{"compound": "AgZn2AlSe4", "space_group": "I-42m", "method": "TM", "electron effective mass m* [m₀]": 0.13}
{"compound": "GaAlSeS", "space_group": "P3m1", "system": "nanosheet, 1-layer-thick film", "method": "r²SCAN+D3(BJ)", "electron effective mass m* [m₀]": 0.53}
{"compound": "Sn2SiGeO8", "space_group": "C2", "method": "PBEsol", "electron effective mass m* [m₀]": 0.46}
{"compound": "Mg2Ga4SnGeN8", "space_group": "Amm2", "method": "PBEsol+D3", "electron effective mass m* [m₀]": 0.15}
{"compound": "MgZn2SSe2", "space_group": "I-4m2", "method": "PBEsol", "electron effective mass m* [m₀]": 0.15}
{"compound": "Bi4S2TeSeCl4", "space_group": "Cm", "method": "rev-vdW-DF2", "electron effective mass m* [m₀]": 0.55}
{"compound": "double perovskite La2NiPtO6", "method": "PBEsol", "remark": "doubtful", "electron effective mass m* [m₀]": 3.40}
{"compound": "Mg2Pb3Se3Te2", "space_group": "Imm2", "method": "TASK", "electron effective mass m* [m₀]": 0.28}
{"compound": "BaSrSbCl", "space_group": "R3m", "method": "PBEsol", "remark": "doubtful", "electron effective mass m* [m₀]": 0.40}
{"compound": "Fr2RbLuF6", "space_group": "Fm-3m", "method": "r²SCAN+D3(BJ)-ATM", "electron effective mass m* [m₀]": 0.41}
{"compound": "TiPtO4", "space_group": "I41md", "method": "PBEsol", "electron effective mass m* [m₀]": 0.95}
{"compound": "BiSbSSeTe", "space_group": "Pm", "method": "r²SCAN+D3(BJ)", "electron effective mass m* [m₀]": 0.15}